DFT results

r2SCAN gives Si3C in P-4m2 a net magnetic moment μ of 0.00 μ_B/atom.
PBEsol predicts that tetragonal BaLa$_2$ZnS$_5$ in #140 has a net magnetic moment μ of 0.00 μ_B/atom.
r2SCAN gives orthorhombic HfTaZnGa$_4$Ge in #25 a net magnetic moment μ of 0.00 μ_B/atom.
r2SCAN+U gives TiGeVO6 in P42nm a net magnetic moment μ of 0.00 μ_B/atom.
r2SCAN gives orthorhombic AcAlS$_3$ in #62 a net magnetic moment μ of 0.00 μ_B/atom.
r2SCAN gives K2V4O10(SeO3) in P1 a net magnetic moment μ of 0.00 μ_B/atom.
r2SCAN predicts that Ba2Os3Si5 in Ibam has a net magnetic moment μ of 0.00 μ_B/atom.
r2SCAN predicts that cubic silicon diphosphide has a net magnetic moment μ of 0.00 μ_B/atom.